Simulation summary

KTaO3 (space group R-3), (10-11) surface, 13.6 Å film by optB86b-vdW → CBM depth below vacuum 1.74 eV
I2RbTl (space group R-3m), (10-10) surface, 8.7 Å film by optB86b-vdW → CBM depth below vacuum 2.89 eV
HfMo2O8 (space group P-3m1), nanosheet, 1 layer by HSE06 hybrid DFT → CBM depth below vacuum 5.11 eV
Cd2Zn3STe4 (space group R3m), (11-20) surface, 6.5 Å film by DFT (PBEsol) → CBM depth below vacuum 3.70 eV
CdCl2-type Br2Cd, nanosheet, 1 layer by rev-vdW-DF2 → CBM depth below vacuum 4.22 eV
GeSi3 (space group P-4m2), (100) surface, 13.6 Å film, hydrogen-capped by r2SCAN meta-GGA → CBM depth below vacuum 3.60 eV
B5N4P (space group I-4), (100) surface, 6.0 Å film by DFT-LDA → CBM depth below vacuum 4.44 eV
LaO4Ta (space group I41/a), (001) surface, 8.6 Å film by DFT (PBEsol) → CBM depth below vacuum 2.59 eV
InSTe (space group P21/c), (001) surface, 13.2 Å film by DFT (PBEsol) → CBM depth below vacuum 4.86 eV
GeSnSr2Zn2 (space group P-6m2), (11-20) surface, 4.5 Å film by r2SCAN+rVV10 → CBM depth below vacuum 2.82 eV
BiCuO3, slab model of the (001) surface, about 13 Å thick (on the ordered crystal's own axes) by r2SCAN meta-GGA → CBM depth below vacuum 4.88 eV
MoSSe (space group Pmmn), sheet, 2 layers by HSE06+D3 → CBM depth below vacuum 3.94 eV
AlAs5Ga2In2 (space group I-4m2), (100) surface, 4.1 Å film by DFT-LDA → CBM depth below vacuum 3.91 eV
Hf2S3Se, sheet by DFT (PBEsol) → CBM depth below vacuum 5.14 eV
Rb2NiSb2 (space group Cmcm), (100) surface, 14.7 Å film by HSE06 hybrid DFT → CBM depth below vacuum 2.30 eV
MgCd3STe3 (space group R3m), (11-20) surface, 11.2 Å film by DFT (PBEsol) → CBM depth below vacuum 4.04 eV
AuCoF6, Ni_{Co} in a sheet, 1 in 4 by HSE06 hybrid DFT → CBM depth below vacuum 7.05 eV
AlAsInSb (space group Pmn21), (110) surface, 7.5 Å film by r2SCAN meta-GGA → CBM depth below vacuum 3.74 eV
CsNaS2Zn, slab model of the (001) surface, about 8 Å thick (on the ordered crystal's own axes), with Te for the outermost S by PBEsol+D3(BJ) → CBM depth below vacuum 2.91 eV
LaBiO4 (space group C2/c), (001) surface, 6.2 Å film by HSE12 → CBM depth below vacuum 4.00 eV
AuCs2H5 (space group I4mm), (100) surface, 12.4 Å film by TASK → CBM depth below vacuum 0.30 eV
AsPSc2 (space group R-3m), (11-20) surface, 3.8 Å film by r2SCAN+D3(BJ)+SOC → CBM depth below vacuum 3.86 eV
MgCuP (space group P4/nmm), (001) surface, 18.3 Å film by DFT (PBEsol) → CBM depth below vacuum 2.76 eV
Mo2S3Te, nanosheet by EV93 (remark: doubtful) → CBM depth below vacuum 4.25 eV